Simulation summary

| compound | symmetry | system | method | remark | result |
|---|---|---|---|---|---|
| HfZrAsP | P-3m1 | neutral antisite P on the As sublattice, 32-atom cell | r2SCAN | - | DOS near EF (about ±0.4 eV) 0.271 states/eV per atom |
| FeNi5Pt | Imm2 | - | PBEsol | - | total magnetic moment per atom 0.9 μB/atom |
| Ti3Ir2NiGa3 | P-62m | - | optB86b-vdW | - | DOS near EF (about ±0.4 eV) 0.478 states/eV per atom |
| VAgAl2 | P4/mmm | (110) surface, 9.7 Å film | WC | - | E_vac − EF 4.4 eV |
| Pd2AsTe | P2_1/c | (010) surface, 16.1 Å film | HSE06 | - | calculated E_gap 0.0 eV |
| TiTaWRu | P4mm | (110) surface, 17.7 Å film | r2SCAN | - | E_vac − EF 4.6 eV |
| Mg2Pd5Al | Pbam | - | PET-OMat-S (machine-learned potential) | - | heat of formation -0.8 eV/atom |
| ScSbO4 | P2_1/c | (001) surface, 7.9 Å film | SCAN+rVV10 | - | ionization potential 7.1 eV |
| Cs2PtF4BrCl | I4mm | - | HSE06 | - | calculated density 4.806 g/cm³; nearest-neighbor distance averaged over all atoms 2.351 Å; a-axis length 7.219 Å; c-axis length 8.647 Å; ⟨dNN⟩ for Cl 2.313 Å; ⟨dNN⟩ for Br 2.443 Å |
| YSn3 | - | (111) film, about 11 Å thick, with Pd for the outermost Sn | r2SCAN | doubtful | DOS near EF (about ±0.2 eV) 0.281 states/eV per atom |
| C40 TaSi2 | P6_422 | Na atom occupying a Si lattice site, 5.56% Na | r2SCAN-L | - | DOS near EF (about ±0.4 eV) 0.294 states/eV per atom |
| Ag2HPS4 | P1 | - | r2SCAN | - | incompressibility 28 GPa |
| V2AlC MAX phase | P63/mmc | Pd substituting for Al, 1 in 8 | HISS | - | DOS near EF (about ±0.4 eV) 0.447 states/eV per atom |
| rock-salt CaSe | Fm-3m | - | PBEsol | - | V/N 25 A^3/atom |
| Zr4CN2 | Imma | - | PET-OMAD-S (machine-learned potential) | - | heat of formation -1.5 eV/atom |
| Cd3Zn2SeTe4 | Imm2 | (100) surface, 8.8 Å film | HSE06 | - | calculated minimum direct band gap 2.216 eV |
| Cd3Zn5Te8 | Pmm2 | neutral antisite Zn on the Te sublattice (site 2 of 6), 32-atom cell | PBEsol | doubtful | M_tot per cell 0.250 μB; maximum local spin moment 0.025 μB |
| Y2Sc2BiTe3 | Cmmm | - | PET-MAD-S 1.6 (machine-learned potential) | - | transverse wave speed cT in a polycrystalline solid 2.014 km/s; elastic Debye temperature θD 220.9 K |
| Cd4ZnS4Te | I-4m2 | Se atom occupying a S lattice site (next to 4 Cd), 1 in 12 | SevenNet-l3i5 (machine-learned potential) | - | substitution energy E_sub 0.0 eV |
| PtPdSi | Amm2 | (010) surface, 14.9 Å film | r2SCAN | doubtful: the cells may differ in a second way, such as a distortion that only some of them made, so their differences needn't come from the stated change | E_vac − EF 4.7 eV |
| Ca2GeO4 | Fddd | - | HSE06 | - | heat of formation -2.6 eV/atom |
| Ga4N2PAs | Amm2 | Sb atom occupying an As lattice site, 1 in 6 | HSE06 | doubtful: it includes the strain energy of another functional's geometry | substitution energy E_sub 1.7 eV |
| Ti4TaN4 | I4/m | Hf substituting for Ti, 1 in 16 | PBEsol | - | DOS near EF (about ±0.4 eV) 0.420 states/eV per atom |
| Sc2NiAl4Ge2 | I4/mmm | - | PET-OMat-S (machine-learned potential) | - | polycrystalline shear modulus in the Voigt-Reuss-Hill approximation 52.14 GPa; isotropic Young's modulus in the Voigt–Reuss–Hill (VRH) scheme 131.2 GPa; elastic stiffness c11 157.8 GPa; elastic stiffness c12 51.08 GPa; elastic stiffness c13 54.44 GPa; elastic stiffness c33 181.8 GPa |
| FeNi2 | I4/mmm | - | PBEsol | - | V/N 11 A^3/atom |
| NiIn2SnO6 | R3 | neutral In self-interstitial, 40-atom cell | LDA+U | doubtful: the moment doesn't fit the electron count, so bands are partly filled on this k-mesh | M_tot per cell 6.689 μB; maximum local spin moment 1.671 μB |
| CaCuPtO4 | Imma | neutral Cu vacancy, 28-atom cell | HSE06 | doubtful | calculated largest spacing between adjacent energy levels near the Fermi level 0.923 eV |
| InAlPSb | Cc | - | GW (G0W0@r2SCAN) | - | calculated minimum direct band gap 1.686 eV |
| MnAuZn2 | I-4m2 | - | HSE06 | - | calculated E_gap 0.0 eV |
| Ta2W3Mo2 | C2/m | neutral antisite Mo on the W sublattice (8-fold site), 28-atom cell, from the pure elements | AM05 | doubtful: it includes the strain energy of another functional's geometry | formation energy 0.0 eV |
| ZrNb2Al | P4/mmm | neutral Nb self-interstitial, 32-atom cell, from the pure elements | HSE06 | doubtful: it includes the strain energy of another functional's geometry | formation energy 1.7 eV |
| In2Al | C2/c | (001) surface, 13.3 Å film | PBEsol+D3(BJ) | doubtful: it includes the strain energy of another functional's geometry | surface formation energy 0.9 J m-2 |